Compound & Symmetry & Functional & Remark & Result \\
\hline
trigonal ordered HfSe$_{1.5}$S$_{0.5}$ & P$\bar{3}$m1 & MS0 & - & orientationally averaged effective hole mass (harmonic average) 0.606 m₀ \\
CaAu2GeS4 & I222 & LDA & doubtful: it relaxed to a cell whose proportions differ from the given one's by over 8% & orientationally averaged effective hole mass (harmonic average) 0.380 m₀ \\
orthorhombic Ca$_{2}$ThTe$_{3}$S & Amm2 & PBEsol & doubtful & orientationally averaged effective hole mass (harmonic average) 1.507 m₀ \\
triclinic GaBiSSe$_{3}$ & P1 & PBEsol & - & orientationally averaged effective hole mass (harmonic average) 0.522 m₀ \\
tetragonal Li$_{2}$MgZnAs$_{2}$ & P$\bar{4}$m2 & LDA & - & orientationally averaged effective hole mass (harmonic average) 0.192 m₀ \\
Ba4CaSe5 & I4/mmm & rVV10 & - & orientationally averaged effective hole mass (harmonic average) 0.486 m₀ \\
BiAlSb2S6 & R3m & r²SCAN+D3(BJ) & - & orientationally averaged effective hole mass (harmonic average) 1.023 m₀ \\
Ca2MgCd3Sb4 & Cm & LDA & - & orientationally averaged effective hole mass (harmonic average) 0.153 m₀; ΔE$_{mix}$ vs. P$\bar{3}$m1 CaMg$_{2}$Sb$_{2}$ and P$\bar{3}$m1 CaCd$_{2}$Sb$_{2}$ -5.311 meV per atom \\
Ag₂In₂SeSTe₂ & P1 & r2SCAN & - & orientationally averaged effective hole mass (harmonic average) 0.189 m₀; ω$_{max}$(Γ) of the simulation cell 289.7 1/cm; ΔE$_{mix}$ vs. Cc AgInSTe and Cc AgInSeTe 0.136 meV per atom \\
orthorhombic Y$_{4}$Se$_{3}$SCl$_{4}$ & Fmm2 & r²SCAN+D3(BJ) & doubtful & orientationally averaged effective hole mass (harmonic average) 0.791 m₀ \\
Li2PdF3Cl & Amm2 & HSE06 & doubtful & orientationally averaged effective hole mass (harmonic average) 0.988 m₀ \\
monoclinic PdGeS$_{4}$ & C2/m & r²SCAN+rVV10 & - & orientationally averaged effective hole mass (harmonic average) 0.831 m₀ \\
monoclinic In$_{3}$AsS$_{2}$Se$_{4}$ & Cm & rVV10 & doubtful & orientationally averaged effective hole mass (harmonic average) 0.745 m₀ \\
tetragonal LiNaAlGaS$_{4}$ & I$\bar{4}$ & WC & - & orientationally averaged effective hole mass (harmonic average) 0.675 m₀; ω$_{max}$(Γ) of the simulation cell 450.5 1/cm; ΔE$_{mix}$ vs. I$\bar{4}$ LiNaAl$_{2}$S$_{4}$ and I$\bar{4}$ LiNaGa$_{2}$S$_{4}$ 4.236 meV per atom \\
monoclinic Ba$_{2}$Cu$_{2}$HfSe$_{4}$S & Cm & HISS & - & orientationally averaged effective hole mass (harmonic average) 0.454 m₀; ΔE$_{mix}$ vs. C2/m Ba$_{2}$Cu$_{2}$HfS$_{5}$ and C2/m Ba$_{2}$Cu$_{2}$HfSe$_{5}$ 8.356 meV per atom \\
orthorhombic In$_{3}$Ga$_{2}$AlP$_{6}$ & C222 & r²SCAN+D3(BJ)-ATM & - & orientationally averaged effective hole mass (harmonic average) 0.235 m₀ \\